Calculated properties

When the reaction HfCl4 → HfCl3* + Cl* at a full inhibitor layer of butanethiol (bound by BuSH → C4H9S* + ½ H2; 5.6 per nm²), less one molecule per cell, on bare Cu(110) (1.08 nm² cell) is calculated with r²SCAN+rVV10 (remark: the inhibitors move aside, over an unknown barrier), the QTAIM charge of the reacting Hf atom at the transition state is 2.15 e and the QTAIM charge of the reacting Cl atom at the transition state is -0.64 e.
When the reaction [C4H12NSi]* + MoCp2H2 → H* + [C4H12NSi]MoH(C5H5)2* (MoCp2H2 = bis(cyclopentadienyl)dihydridomolybdenum) at a full inhibitor layer of bis(dimethylamino)dimethylsilane (bound by SiMe2(NMe2)2 → SiC4H12N* + C2H6N*; 1.3 per nm²) on bare W(110) (1.48 nm² cell, gas at 10 Pa) is calculated with transition-state theory on rev-vdW-DF2//r²SCAN+rVV10 (remark: not checked against measurements; from a constrained structure, not a true saddle; other bonds change too; with estimated vibrations), the log10(net TOF / s⁻¹) at 150 °C, without competing reactions is -25.4, the log10(net TOF / s⁻¹) at 250 °C, without competing reactions is -20.8 and the log10(net TOF / s⁻¹) at 350 °C, without competing reactions is -17.5.
When MoO2Cl2 adsorbed on a full inhibitor layer of butylsilane (bound by SiH3(nBu) → SiC4H11* + ½ H2; 5.6 per nm²) on TiN (100), bare (1.78 nm² cell) is calculated with optB88-vdW//r²SCAN+rVV10 (remark: not checked against measurements; it binds more strongly between the inhibitors), the adsorption energy for molecular (undissociated) adsorption, negative if favourable is -0.38 eV.
When the reaction Mo(NtBu)2(NMe2)* + H2 → MoH(NtBu)2* + HNMe2 on amorphous HfO2 with 6.7 OH per nm², carrying the product of O-H* + Mo(NtBu)2(NMe2)2 → O-Mo(NtBu)2(NMe2)* + HNMe2 (2.39 nm² cell) is calculated with r²SCAN+rVV10 (remark: one patch of a glass that a learned potential made), the newly formed Mo-H bond length in the product is 1.71 Å.
When the reaction [C2H3O2]* + CoCp(CO)2 → [C2H3O2]Co(C5H5)(CO)* + CO (CoCp(CO)2 = dicarbonyl(cyclopentadienyl)cobalt) at a full inhibitor layer of acetic acid (bound by AcOH + OH* → C2H3O2* + H2O; 0.7 per nm²) on methylated amorphous SiO2 (a model of SiOCH), with 2.8 Si-CH3 and 1.4 OH per nm² (1.45 nm² cell, gas at 10 Pa) is calculated with transition-state theory on ωB97M-V//r²SCAN+rVV10 (remark: not checked against measurements; its electronic state is in doubt; one patch of a glass that a learned potential made; the slab may have a lower form; with estimated vibrations), the log10(net TOF / s⁻¹) at 150 °C, without competing reactions is -13.6, the log10(net TOF / s⁻¹) at 250 °C, without competing reactions is -11.2 and the log10(net TOF / s⁻¹) at 350 °C, without competing reactions is -9.5.
When the reaction RuO4 → RuO3* + O* at a full inhibitor layer of (dimethylamino)dimethyl(octyl)silane (bound by SiMe2(nOct)(NMe2) → SiC12H28N* + ½ H2; 1.9 per nm²) on Ru(0001) (clean surface) (1.57 nm² cell) is calculated with optB88-vdW//r²SCAN+rVV10 (remark: not checked against measurements; its electronic state is in doubt), the E(adsorbed products) − E(separated reactants) is -4.92 eV.